First-principles data

PBEsol gives Hg2Zn3S2Se3 (Imm2, No. 44) (remark: without LO-TO splitting) a top zone-centre optical mode of 291 1/cm.
PET-OMat-S (machine-learned potential) gives MoMn3B4 (Pm, No. 6) (remark: without LO-TO splitting) a top zone-centre optical mode of 751 1/cm.